DFT results

## ScVC2 (#187)
GGA-PBEsol results
resistivity of a square wire of width 8 nm at 300 K: 22.4 μΩ-cm

## Lu3H4Br2 (P-3m1)
r2SCAN+rVV10, for the best-conducting or the mean polarisation results
photon energy at which the interband ε2 reaches 1 for the best-conducting or the mean polarization: 0.88 eV
lowest plasmon excitation energy (polarization-averaged or polarized along the best-conducting direction): 0.87 eV